Simulation summary

1. Co4Ag3Al (Cm): DFT-PBEsol V/N 13.2 Å³ per atom